First-principles data

tetragonal (P42/nmc) HfO₂ doped with 6.25 at.% Si (cation basis), Hf₃₀Si₂O₆₄ SQS supercell, one configuration, matched to the polar phase's (001) plane at 0% biaxial strain, own lowest-energy orientation
functional: r2SCAN+rVV10
remark: the tetragonal cell is distorted, and is tetragonal only on average
effective coordination number (ECN) of Si: 4.0
d_mean(Si), bond length: 1.665 Å
effective coordination number (ECN) of Hf: 6.3
d_mean(Hf), bond length: 2.117 Å
effective coordination number (ECN) of O: 2.9
d_mean(O), bond length: 2.061 Å

tetragonal (P42/nmc) Hf₀.₅Zr₀.₅O₂ doped with 6.25 at.% Si (cation basis), Hf₁₅Zr₁₅Si₂O₆₄ SQS supercell, one configuration, matched to the polar phase's (001) plane at -1% biaxial strain, own lowest-energy orientation
functional: r2SCAN+rVV10
remark: the tetragonal cell is distorted, and is tetragonal only on average
effective coordination number (ECN) of Si: 4.0
d_mean(Si), bond length: 1.665 Å
effective coordination number (ECN) of Hf: 6.2
d_mean(Hf), bond length: 2.107 Å
effective coordination number (ECN) of Zr: 6.6
d_mean(Zr), bond length: 2.139 Å